DFT results

harmonic transition-state theory on r²SCAN+rVV10//rev-vdW-DF2 predicts that the bond scission of adsorbed CH3OH that gives CH3O* and H* on iridium (100) (remark: the same calculation in rev-vdW-DF2 missed its lab check on barriers) has a decadic logarithm of the forward rate coefficient in s⁻¹ at 200 °C of 9.1, a decadic logarithm of the forward rate coefficient in s⁻¹ at 300 °C of 9.7, a decadic logarithm of the forward rate coefficient in s⁻¹ at 400 °C of 10.1, a log10 of the reverse rate coefficient in s⁻¹ per surface site at 300 °C, for unit coverages of the reacting species of 4.2 and a log10 of the reactive sticking probability at 300 °C of 0.0. harmonic transition-state theory on r²SCAN+rVV10//rev-vdW-DF2 gives Zn(C2H5)2* dissociation into Zn(C2H5)* and C2H5* on Zn-precovered Ru(0001) (15.7 Zn/nm²) (1.02 nm² cell) (remark: the same calculation in rev-vdW-DF2 missed its lab check on clean surfaces' barriers; may be too fast, as any rise to the separated fragments isn't counted) a decadic logarithm of the forward rate coefficient in s⁻¹ at 200 °C of 11.6, a decadic logarithm of the forward rate coefficient in s⁻¹ at 300 °C of 11.6, a decadic logarithm of the forward rate coefficient in s⁻¹ at 400 °C of 11.7 and a log10 of the reactive sticking probability at 300 °C of 0.0. harmonic transition-state theory on optB88-vdW//rev-vdW-DF2 gives the reaction Rh(cyclo[CCH2CH2CHCHCH2CH2CH])(Cp)* → Rh(Cp)* + cyclo[CCH2CH2CHCHCH2CH2CH]* on Rh(100) (remark: the same calculation in rev-vdW-DF2 missed its lab check on barriers; an adsorbate's ring lies on the surface, and has nearly left its metal; the barrier may be too low, as DFT didn't follow the whole path; the barrier may be far too high, as the path may not begin at the reactant's lowest pose) a decadic logarithm of the forward rate coefficient in s⁻¹ at 200 °C of 4.1, a decadic logarithm of the forward rate coefficient in s⁻¹ at 300 °C of 5.8 and a decadic logarithm of the forward rate coefficient in s⁻¹ at 400 °C of 6.9.